Computed values

Calculations on the reaction 2 Ni(PF3)4(g) + 3 Al(CH3)3(g) → Ni2Al3(s) + 8 PF3(g) + 9/2 C2H6(g) with RPBE//rev-vdW-DF2 (remark: this method missed its lab check, putting depositions too far uphill) yield an electronic reaction energy of -2.68 eV, a reaction free energy with each gas at 1 bar (200 °C) of -7.24 eV, a reaction free energy with each gas at 1 bar (300 °C) of -8.15 eV and a reaction free energy with each gas at 1 bar (400 °C) of -9.03 eV.

With rev-vdW-DF2, we obtain for adsorbed Al(C2H5)3 on the Al-terminated ZrAl3(110) slab in the D0₂₃ structure (remark: some starts fell apart, so it may be short-lived) a zero-point energy change on adsorption of 0.01 eV, a net Bader charge on the adsorbate of -1.04 e, a work function change on adsorption (one adsorbate per 1.47 nm²) of -0.30 eV and a highest harmonic wavenumber of the adsorbate of 2993 cm-1.

Calculations on a pair made of a C substitutional on O and a Si substitutional on Hf (C(O)–Si(Hf)) in monoclinic HfO2 (space group P2_1/c, no. 14) (O site with Hf coordination number 4 and average bond distance 2.20 Å, supercell moment 1 μB for charge -1, 0 μB for charge -2) with HISS (remark: one charge is never the lowest (negative U); such values missed their lab check) yield a vertical emission energy if radiative (electron capture at charge -1) of 1.33 eV and a vertical photoionization energy (electron release from charge -2) of 3.63 eV.

Calculations on an O interstitial (O(i)) in hexagonal La2O3 (space group P-3m1, no. 164) (spin magnetic moments of 0 and 1 μB in charge states 0 and -1, respectively, metastable in charge state -1) with r²SCAN + one-dimensional multiphonon theory with HSE06 coupling (remark: one charge is never the lowest (negative U); depends on the cell's size; from an extrapolated curve; such values missed their lab check badly, and real capture can be far faster) yield a direct multiphonon capture cross-section at 300 K (electron capture at charge 0) of 4.3e-17 cm².

With DFT (PBEsol), we obtain for the band of the antisymmetric C-H stretch of CH2 bonded to C and N (mixed with the C-H stretch of CH3 bonded to N; one mode per cell) at the reacting site before the step N-Hf(NH2)(NEtMe)2* + NH3 → N-Hf(NH2)2(NEtMe)* + HNEtMe (earlier: Hf(NEtMe)4 binds at N-H and loses NEtMe as HNEtMe, then NH3 replaces the grafted group's NEtMe with NH2, releasing HNEtMe) on β-Si3N4(0001) (NH2: 6.0 nm⁻², NH: 6.0 nm⁻²) (A_cell = 1.5 nm²) a mean length of the stretching bonds of 1.118 Å.

Calculations on a pair made of a F substitutional on O and a N substitutional on O (F(O)–N(O)) in α-Al2O3 (space group R-3c, no. 167) (charge -1, spin 1/2, about C1 symmetry, nucleus: Al with 5 O at 1.87 to 2.11 Å, with the most spin) with HSE06 hybrid DFT (remark: this charge is never the stable one; the isotropic part lacks core polarization) yield a principal ²⁷Al hyperfine value (smallest in size) of 1586 MHz, a principal ²⁷Al hyperfine value (middle in size) of 1588 MHz and a principal ²⁷Al hyperfine value (largest in size) of 1690 MHz.

Calculations on one Kr atom in amorphous Ga2O3 (at one cell's lowest site, centred 1.38 Å from the nearest atom of the undisturbed glass, closest contact Kr to O 2.78 Å, at rest) with r²SCAN+rVV10 (remark: a learned potential made the glass; bonds of the glass change) yield a harmonic wavenumber of the guest with the glass held still (highest mode) of 160 cm-1, a harmonic wavenumber of the guest with the glass held still (2nd highest mode) of 90 cm-1 and a harmonic wavenumber of the guest with the glass held still (3rd highest mode) of 70 cm-1.

With transition-state theory on rev-vdW-DF2//r²SCAN+rVV10, we obtain for the reaction SiH3CH3(g) → SiH3* + CH3* (dissociative adsorption) at the two atoms of one dimer (bare Ge and bare Ge) on otherwise Cl-covered Ge(001)-2×1 (2.56 nm² cell) (remark: r2SCAN+rVV10 missed its lab check on barriers; a higher saddle may lie on the way) a log10 of the rate of crossing the barrier in s⁻¹ (from the gas at 1 Torr, per free site, 300 °C) of -7.2, a log10 of the rate of crossing the barrier in s⁻¹ (from the gas at 1 Torr, per free site, 400 °C) of -6.0, a log10 of the rate of crossing the barrier in s⁻¹ (from the gas at 1 Torr, per free site, 500 °C) of -5.0, a log10 of the rate constant of crossing the barrier in s⁻¹ (from the adsorbed state, 300 °C) of -3.0, a log10 of the rate constant of crossing the barrier in s⁻¹ (from the adsorbed state, 400 °C) of -0.8 and a log10 of the rate constant of crossing the barrier in s⁻¹ (from the adsorbed state, 500 °C) of 0.9.

Calculations on a Zn atom (bonded to 3 O; to 4 O without the defect; 1.53 Å from the defect) at an O vacancy (charge 0; the missing O was bonded to 1 Ga and 2 Zn; nearest metals Ga at 1.5 Å, Zn at 1.5 Å, Zn at 2.2 Å, Zn at 3.2 Å and Zn at 3.6 Å) in amorphous Ga-Zn oxide (Ga:Zn = 1:5) with HSE06 on r²SCAN geometries (remark: such values missed their lab check; a learned potential made the glass) yield a quadrupole coupling C_Q of ⁶⁷Zn of -14.1 MHz.

Calculations on the reaction NH3 → NH2* + H* (dissociative adsorption) on W(110), with half a layer of O in threefold hollows (2×1) (1.13 nm² cell) with transition-state theory on RPBE//r²SCAN+rVV10 (remark: r2SCAN+rVV10 missed its lab check on barriers) yield a log10 of the rate of crossing the barrier in s⁻¹ (from the gas at 1 Torr, per free site, 200 °C) of -4.7, a log10 of the rate of crossing the barrier in s⁻¹ (from the gas at 1 Torr, per free site, 300 °C) of -3.5, a log10 of the rate of crossing the barrier in s⁻¹ (from the gas at 1 Torr, per free site, 400 °C) of -2.7, a log10 of the rate constant of crossing the barrier in s⁻¹ (from the adsorbed state, 100 °C) of -1.6, a log10 of the rate constant of crossing the barrier in s⁻¹ (from the adsorbed state, 200 °C) of 1.4 and a log10 of the rate constant of crossing the barrier in s⁻¹ (from the adsorbed state, 300 °C) of 3.3.

Calculations on AlN(10-10), with one OH on each top Al and one H on each top N, after adsorbing 6.5 HCl per nm² (0.93 nm² cell) with r²SCAN+rVV10 (remark: a rebuilt layer, which a real surface needn't reach; from a provisional projection; the starting surface has a lower form) yield a mean ICOHP of the intact back bonds to N after the modification (surface Al bonded to 1 Cl of the added atoms) of -5.11 eV.

With rev-vdW-DF2, we obtain for the reaction SiH3Cl* → SiH3* + Cl* on Si-terminated CoSi2(111) precovered with 0.7 iPr-dad per nm² (1.49 nm² cell, iPr-dad: 1,4-diisopropyl-1,4-diazabutadiene) (remark: this method missed its lab check on clean surfaces' barriers; the clean surface's cell may differ in width; it binds differently on the clean surface) an energy of the transition state less that on the clean surface, both relative to the gas of -0.05 eV.

Calculations on the reaction Sn-O-H* + Sn(NMe2)4 → Sn-O-Sn(NMe2)3* + HNMe2 (next cycle's ligand exchange; following O-H* + SnCl4 → O-SnCl3* + HCl and then O-SnCl3* + H2O → O-SnCl2(OH)* + HCl and then O-SnCl2(OH)* + H2O → O-SnCl(OH)2* + HCl and then O-SnCl(OH)2* + H2O → O-Sn(OH)3* + HCl; the grafted Sn is bonded to one O and one OH of the surface) on (101) surface of α-cristobalite SiO2 with 4.9 Q³ silanols per nm² (lateral cell size 1.63 nm²) with r²SCAN+rVV10 (remark: the starting surface has a lower form) yield a H-N distance at the transition state (a bond that the reaction forms) of 1.42 Å, a Sn-O distance at the transition state (a bond that the reaction forms) of 2.40 Å, a O-H distance at the transition state (a bond that the reaction breaks) of 1.13 Å, a Sn-N distance at the transition state (a bond that the reaction breaks) of 2.15 Å and a lower bound on the transition state's imaginary frequency of 600 cm-1.

Calculations on C-doped GaAlAs2 (P-4m2, 6.25% of Al sites substituted, 6.8×10²⁰ cm⁻³) (chemically ordered alloy, periodic neutral impurities, r2SCAN lattice of the undoped host, spin-orbit coupling neglected) with LAK on r²SCAN geometries (remark: not checked against measurements) yield a calculated change in the band gap on doping (between the host-like band edges) of -0.068 eV.

Calculations on gaseous RhOI2 (name: diiodooxorhodium) with G0W0@ωB97X-D3(BJ)//ωB97X-D3(BJ) (remark: not checked against measurements) yield a binding energy of occupied level 13 (counted from the highest, with levels of like energy grouped) of 12.7 eV, a binding energy of occupied level 14 (counted from the highest, with levels of like energy grouped) of 13.9 eV, a binding energy of occupied level 15 (counted from the highest, with levels of like energy grouped) of 14.9 eV, a binding energy of occupied level 16 (counted from the highest, with levels of like energy grouped) of 15.3 eV, a binding energy of occupied level 17 (counted from the highest, with levels of like energy grouped) of 15.6 eV and a binding energy of occupied level 18 (counted from the highest, with levels of like energy grouped) of 15.9 eV.

With r2SCAN meta-GGA, we obtain for W on Si's site near the interface of SiO2 on Si3N4 (1.2 Å into the amorphous SiO2 from interface 2, at a site bonded to 1 N + 3 O) (remark: one site in one model; a metastable level in HSE06; includes a wider rearrangement of the stack; not converged with the cell's size; the same calculation in HSE06 missed its lab check) a transition level above valence band of amorphous Si3N4 (-1/-2) of 2.67 eV.

With LAK on r²SCAN geometries, we obtain for MgZnO2 (Pmc2₁) with 3.12% Nb on the Zn site, 6.6×10²⁰ Nb atoms/cm³ (chemically ordered alloy, periodic neutral impurities, r2SCAN lattice of the undoped host, spin-orbit coupling neglected) (remark: not checked against measurements) a Fermi level above the conduction band edge (undoped host with as many electrons in jellium) of 0.741 eV.

Calculations on an ordered monolayer of the carboxylic acid C8H8O2 (R-COOH → RCOO* + ½ H2, R = benzyl) on Ta(110) (clean surface) (areal density 4.35 nm⁻², 2-molecule supercell) with optB88-vdW on rev-vdW-DF2 geometries (remark: not checked against measurements; a carboxylate has bent over, and binds through its carbon too) yield a reaction energy per molecule (from the uncoated surface and the gas, negative if favourable) of -3.79 eV.

Calculations on gaseous SbCl4 (name: antimony tetrachloride) with G0W0@ωB97X-D3(BJ)//ωB97X-D3(BJ) (remark: not checked against measurements) yield a binding energy of occupied level 13 (counted from the highest, with levels of like energy grouped) of 26.6 eV.

With PBEsol ΔSCF on r²SCAN+rVV10 geometries, we obtain for a surface Ti atom (bonded to 4 O, and to O of the adsorbate; 1.5 Å below the adsorbate-free surface's top heavy atom) beside the adsorbed product of the step OH* + EtOH → OEt* + H2O on hydroxylated anatase TiO2(001) at a terminal OH coverage of 4.7 nm⁻² (adsorbate coverage of 0.78 per nm²) (remark: the real surface's full reconstruction is left out; its calibration, in a metal, may not carry over; the product may have lower forms; less sure for a transition metal in a compound) a core-level Ti 2p3/2 binding energy (from the vacuum level of the adsorbate-free surface, calibrated to one measured line) of 462.76 eV.

With HSE06-D3(BJ)//r²SCAN+rVV10, we obtain for the etch step (*Ge)(*GeH)(*Si)SiH → the surface without it + SiH2(g) (SiH2 leaving, with its neighbour's H) on (2×1)-reconstructed Si0.5Ge0.5(100) surface with each dimer atom terminated by one hydrogen atom (at the Si that starts bonded to H at 1.49, Si at 2.36, Ge at 2.40 and Ge at 2.45 Å, whose 2.40 Å bond breaks, whose 2.36 Å bond breaks, whose 2.45 Å bond breaks, 1.22 nm² cell) (remark: its k-points omit Γ, so the gap may be too wide; one random arrangement of the alloy) a calculated gap of the thin slab with its surface states (before the step) of 2.07 eV, a highest occupied level of the slab (before the step, relative to vacuum) of -5.26 eV and a lowest unoccupied level of the slab (before the step, relative to vacuum) of -3.19 eV.

With optB88-vdW//rev-vdW-DF2, we obtain for SiH2SiH2_ads → 2 SiH2_ads on HfSi(210) (Si termination, b < c < a) (remark: the same calculation in rev-vdW-DF2 missed its lab check) an activation barrier from the adsorbed reactant of 0.87 eV.

Calculations on Rh65Ti35 with an amorphous structure (simulated melt quench, clamped nuclei) with r²SCAN + Kubo-Greenwood on PBEsol geometries (remark: this method missed its lab check on glasses; one sample is partly crystalline; a learned potential made the glass) yield a residual resistivity of 167 μΩ cm.

With PBE0-D3(BJ)/SMD//B3LYP-D4, we obtain for the transformation of Si(OH)3(OCH2CH3) plus H3PO4 into CH3CH2OH plus Si(OH)3(OP(O)(OH)2) under aqueous conditions (undissociated solutes at 1 mol L⁻¹ in pure water, no explicit solvent molecules) (remark: checked against only a few measurements) a Gibbs energy of reaction at 25 °C of -3.3 kJ/mol.

With detailed balance with unit sticking on r²SCAN+rVV10//rev-vdW-DF2, we obtain for Ru(Me-amd)2(CO)2 adsorbed on Ru(0001) (Me-amd: N,N'-dimethylacetamidinate) (remark: the same calculation in rev-vdW-DF2 missed its lab check on binding energies) a log10 of the desorption rate constant in s⁻¹ (200 °C) of -33.9, a log10 of the desorption rate constant in s⁻¹ (300 °C) of -23.7 and a log10 of the desorption rate constant in s⁻¹ (400 °C) of -16.5.

Calculations on the ligand transfer F* + BF2Cl → Cl* + BF3, which hands Cl to a top La atom (originally bonded to 9 F) on LaF3(0001) surface (A = 1.33 nm² per surface cell) with r²SCAN+rVV10 (remark: not checked against measurements) yield an energy of the most strongly bound state found (relative to the separated reactants) of -2.16 eV and a reaction energy (from the most strongly bound state found to the separated products) of 1.36 eV.

With HSE06 hybrid DFT, we obtain for interstitial H near the interface of orthorhombic HfO2(100) on amorphous SiO2 (1.0 Å into the amorphous SiO2 from interface 2, bonded to 1 O at charge +1, bonded to 1 Hf + 1 Si at charge -1) (remark: one site in one model; the H stays a proton, with its electrons on the stack's own atoms; this method missed its lab check) an isotropic Hf-177 hyperfine coupling of the atom with the most spin (charge state 0) of 142.0 MHz.

Calculations on Ru on Sn's site in rutile SnO2 (space group P42/mnm) (charge 0, spin 1, about D2h symmetry, nucleus: Ru with 6 O at 1.98 to 2.01 Å, part of the defect and with the most spin) with PBEsol on HSE06 geometries (remark: transition-metal guests' couplings missed their lab check; the orbital term is left out, and may be large) yield an isotropic ¹⁰¹Ru hyperfine coupling a of 56.0 MHz and an axial ¹⁰¹Ru hyperfine coupling b (A∥ = a + 2b) of -16.4 MHz.

Calculations on an O atom (neighbours Ga at 1.79 Å (which has 4 O), Zn at 1.99 Å (5 O), In at 2.17 Å (6 O); 3.92 Å from the defect) at an O vacancy (charge 0; the missing O was bonded to 2 In, 1 Ga and 1 Zn; nearest metals In at 1.7 Å, Ga at 1.8 Å, Zn at 2.2 Å, In at 2.4 Å and In at 3.4 Å) in amorphous In-Ga-Zn oxide (In:Ga:Zn = 3:2:1) with HSE06 ΔSCF on r²SCAN geometries (remark: not checked against measurements; a learned potential made the glass) yield a core-level O 1s binding-energy shift (relative to its element's mean in the defect-free film) of -0.36 eV.

Calculations on an extra Ni atom in amorphous SiO2 with one OH group per six Si (charge state q = +1, arithmetic mean over cells) with r2SCAN meta-GGA (remark: the glass is a bond-switching model) yield a Bader charge of Ni (at the start of migration) of 0.77 e, a net spin moment (at the start of migration) of 1 μB, a distance from Ni to its nearest atom (at the start of migration) of 2.01 Å and a strain energy of the glass (at the start of migration) of 0.66 eV.

Calculations on the surface reaction cyclo[CH(SiCl2)CHCHCHCH]* → (C5H5)* + SiCl2* over the Si/Ti-terminated (0001) plane of Ti5Si3 with harmonic transition-state theory on r²SCAN+rVV10//rev-vdW-DF2 (remark: the same calculation in rev-vdW-DF2 missed its lab check on barriers; run without spin, with rev-vdW-DF2's change with spin added; the program warned about an electronic state; the saddle has no imaginary mode on a rigid slab; the barrier may be too low, as DFT didn't follow the whole path) yield a log10 of the forward rate constant in s⁻¹ (200 °C) of 11.1, a log10 of the forward rate constant in s⁻¹ (300 °C) of 11.4, a log10 of the forward rate constant in s⁻¹ (400 °C) of 11.6 and a log10 of the backward rate constant in s⁻¹ (300 °C, per site at unit coverages) of 1.2.

Calculations on a pair made of an Al substitutional on In and a Zn substitutional on In (Al(In)–Zn(In)) in cubic In2O3 (charge 0, spin 1/2, on the In site with 6 O at a mean 2.18 Å and the In site with 6 O at a mean 2.19 Å, about C1 symmetry, nucleus: Al with 6 O at 1.91 to 2.02 Å, part of the defect, 1.99 Å from the atom with the most spin) with DD-PBE0 on HSE06 geometries (remark: a lower, rearranged state exists) yield a quadrupole coupling eQVzz/h of ²⁷Al of 4.45 MHz and a net spin on the atom (in its Voronoi cell) of -0.009 electrons.